{"formula": "reaction Ni(EtCp)2(g) + 14 NH3(g) → Ni(s) + 14 HCN(g) + 23 H2(g)", "xc": "optB88-vdW//rev-vdW-DF2", "remark": "this method missed its lab check, putting depositions too far uphill", "electronic reaction energy [eV]": 28.30, "reaction free energy with each gas at 1 bar (200 °C) [eV]": 9.01, "reaction free energy with each gas at 1 bar (300 °C) [eV]": 6.11, "reaction free energy with each gas at 1 bar (400 °C) [eV]": 3.14}
{"formula": "ZrN", "sg": "Fm-3m", "case": "interstitial S, S takes a site of N and pushes that atom out, under 1 bar each of H2S and H2, if no compound forms", "xc": "PBEsol on rescaled r2SCAN geometries", "remark": "not checked against measurements; the lowest interstitial has a host atom off its site, which may take a high barrier to reach; in the undisturbed crystal it would dissolve less, bind to vacancies much more strongly and perhaps move faster; the small cell strains the interstitial, raising its energy", "log10 of the solubility in S atoms per host atom (100 °C)": -76.8, "log10 of the solubility in S atoms per host atom (400 °C)": -43.4, "log10 of the solubility in S atoms per host atom (800 °C)": -27.8}
{"formula": "gaseous S3", "case": "name: trisulfur", "xc": "binary-encounter-Bethe (BEB) theory on Hartree-Fock orbitals with an ωB97M-V threshold", "remark": "not checked against measurements", "electron-impact ionization rate coefficient (Maxwellian electrons, kT = 2 eV) [m³/s]": 5.4e-16, "electron-impact ionization rate coefficient (Maxwellian electrons, kT = 3 eV) [m³/s]": 3.8e-15, "electron-impact ionization rate coefficient (Maxwellian electrons, kT = 5 eV) [m³/s]": 2.1e-14}
{"formula": "SiF3I adsorbed on Co/Si-terminated CoSi2(110)", "xc": "optB88-vdW//rev-vdW-DF2", "remark": "the same calculation in rev-vdW-DF2 missed its lab check", "adsorption energy (negative if bound) [eV]": -0.59, "formation energy (against HF(g), SiH4(g), HI(g) and H2(g)) [eV]": -5.18}
{"formula": "ZrSi₂ (zirconium disilicide)", "sg": "#63", "case": "diffusion of interstitial Au, axes c < a < b", "xc": "RPBE on r2SCAN geometries", "remark": "not checked against measurements", "migration barrier (along [100]) [eV]": 1.44, "migration barrier (within the (010) plane) [eV]": 1.60, "upper bound on the migration barrier (in all three dimensions) [eV]": 3.56, "solution energy at the highest saddle (against bulk Au) [eV]": 3.42}
{"formula": "SiO₂(101) (α-cristobalite, 4.9 single silanols/nm²)", "case": "reaction Zn-O-H* + ZrCl4 → Zn-O-ZrCl3* + HCl (next cycle's ligand exchange; following O-H* + ZnMe2 → O-ZnMe* + CH4 and then O-ZnMe* + H2O → O-Zn(OH)* + CH4; the grafted Zn is bonded to one O and one OH of the surface), 1.63 nm² cell", "xc": "r2SCAN+rVV10", "remark": "not checked against measurements", "adsorption energy before reaction (negative if bound) [eV]": -1.89, "reaction energy (from the separated reactants to the separated products) [eV]": -0.42, "reaction energy (from the separated reactants to the separated products, at the best site found) [eV]": -0.51, "reaction energy (from the separated reactants to the adsorbed products, before desorption) [eV]": -0.91, "desorption energy of the gaseous product [eV]": 0.49}
{"formula": "α-Al2O3", "sg": "R-3c", "case": "interstitial Si, in the growth that favours it most, with chemical potentials relative to the elements of 0 eV for Si", "xc": "r2SCAN with HSE06 band edges", "remark": "a lower state may be missing; not checked against measurements", "formation energy with Fermi level at valence band top (charge -4) [eV]": 40.27}
{"formula": "ZnO (zinc oxide)", "case": "Zn-site Tc, charge +3, spin 1, about C3v symmetry, nucleus: Zn with 4 O at 1.95 to 2.09 Å, 3.45 Å from the atom with the most spin, mean of 3 alike", "xc": "PBEsol on HSE06 geometries", "remark": "the isotropic part lacks core polarization", "isotropic ⁶⁷Zn hyperfine coupling a [MHz]": 5.74, "axial ⁶⁷Zn hyperfine coupling b (A∥ = a + 2b) [MHz]": 0.54}
{"formula": "gaseous HfHF", "case": "name: fluorohydridohafnium", "xc": "G0W0@ωB97X-D3(BJ)//ωB97X-D3(BJ)", "remark": "not checked against measurements; spin-contaminated", "binding energy of occupied level 1 (counted from the highest, with levels of like energy grouped) [eV]": 7.3, "binding energy of occupied level 2 (counted from the highest, with levels of like energy grouped) [eV]": 11.3, "binding energy of occupied level 3 (counted from the highest, with levels of like energy grouped) [eV]": 15.2, "binding energy of occupied level 4 (counted from the highest, with levels of like energy grouped) [eV]": 15.7, "binding energy of occupied level 5 (counted from the highest, with levels of like energy grouped) [eV]": 35.4}
{"formula": "the reaction SiH3N(CH3)2* → N(CH3)2* + SiH3* on Si-terminated C54-TiSi2(111) precovered with 17.6 Ti per nm²", "case": "1.36 nm² cell", "xc": "RPBE//rev-vdW-DF2", "remark": "the program warned about an electronic state; the clean surface's value is doubtful", "energy of the transition state less that on the clean surface, both relative to the gas [eV]": -1.67}
{"formula": "F at an O vacancy near the interface of SiO₂ with the polar faces of 4H-SiC", "case": "0.7 Å into the amorphous SiO2 from interface 2, the C face, (000-1), of 4H-SiC against SiO2", "xc": "HISS", "remark": "one site in one model; one charge is only metastable; its depth differs with its charge; the same calculation in HSE06 missed its lab check", "transition level above valence band of 4H-SiC (+1/0) [eV]": -0.08}
{"formula": "amorphous In-Ga-Zn oxide (In:Ga:Zn = 2:1:2)", "case": "Zn atom (bonded to 4 O; 2.60 Å from the defect) at an O vacancy (charge 0; the missing O was bonded to 1 Ga and 3 Zn; nearest metals Zn at 1.2 Å, Ga at 1.9 Å, Zn at 2.3 Å, Zn at 2.6 Å and Zn at 3.6 Å)", "xc": "LAK on r2SCAN geometries", "remark": "such values missed their lab check; a learned potential made the glass", "quadrupole coupling C_Q of ⁶⁷Zn [MHz]": -32.0}